DFT results

PtGaSi (space group F-43m) was studied in r2SCAN+SOC, where its electronic density of states near the Fermi level (within about 0.4 eV) equals 0.308 states/eV per atom.
Within r2SCAN+D3(BJ), a 2D sheet of ZnSnSe2 (space group P6_3mc) (3 monolayers) (remark: doubtful) is found to have an E_vac − E_VBM of 6.45 eV.
The (110) surface of CrMn2Ga (space group P4/mmm) (8.0 Å film) was studied in r2SCAN (remark: doubtful), where its net magnetic moment μ equals 2.01 μB per atom.
the AlSiCN (11-20) surface (space group P3m1) (9.3-Å-thick slab) was studied in HSEsol, where its E_vac − E_VBM equals 5.87 eV.
Ga6Pt4Ca (space group P-6m2) was studied in GAM, where its electronic density of states near the Fermi level (within about 0.4 eV) equals 0.371 states/eV per atom.
The (10-10) surface of Sr2NiCu (space group P63/mmc) (10.8 Å film) was studied in vdW-DF3-opt2 (remark: doubtful: it includes the strain energy of another functional's geometry), where its specific surface energy equals 0.83 J/m^2.
A Hg-for-Cu substitution in CuYSrSeTe2 (space group Cmcm) (substitution level 1/6) was studied in r2SCAN, where its lattice parameter along the a axis equals 4.346 angstrom, its cell length b equals 14.46 angstrom, its c-axis length equals 10.78 angstrom, its mean dopant-site bond length (CN = 4) equals 2.889 angstrom and its volume change per atom equals 1.778 %.
Within HSEsol+SOC, the Pb5S3Se2 (100) surface (space group C2/m) (12.2-Å-thick slab) is found to have a conduction band minimum below the vacuum level of 4.17 eV.
Within r2SCAN, the NiNa2RbO2 (100) surface (space group I4/mmm) (4.6-Å-thick slab) is found to have a conduction band minimum below the vacuum level of 1.46 eV.
MnCr2WO8 (space group Cmmm) was studied in PBEsol (remark: not the ground state), where its electronic density of states near the Fermi level (within about 0.4 eV) equals 0.440 states/eV per atom, its near-EF spin polarization equals 44.28 %, its G_VRH equals 96.43 GPa, its Young's modulus (Voigt–Reuss–Hill average) equals 251.2 GPa, its maximum site-projected spin moment equals 2.766 μ_B and its ν (Hill average) equals 0.302.
Within HSE06, the TaLa2N3O (100) surface (space group Immm) (4.0-Å-thick slab) is found to have a calculated smallest valence-to-conduction band gap at the same k-point of 2.196 eV.
The (001) surface of Ti2TaW2Mo4 (space group C2/m) (13.4 Å film) was studied in HSE06, where its calculated electronic band gap equals 0.00 eV.
InCoTi2 (space group C2/m) was studied in PBEsol, where its E_form equals -0.32 eV atom⁻¹.
Within vdW-DF3-opt1, Ca5Mg4Y (space group P4/mmm) is found to have an electronic density of states near the Fermi level (within about 0.2 eV) of 1.202 states/eV per atom.
Zn4HgCdMg2Te8 (space group Amm2) was studied in PBEsol, where its E_form equals -0.46 eV atom⁻¹.
Within r2SCAN, a neutral N-site vacancy (site 4 of 5) in Al5GaN5P (space group Cm) (36 atoms/cell) is found to have an avg. 1NN radial relaxation around the defect (+ outward, − inward) of 0.048 angstrom and a largest host-atom relaxation distance of 0.153 angstrom.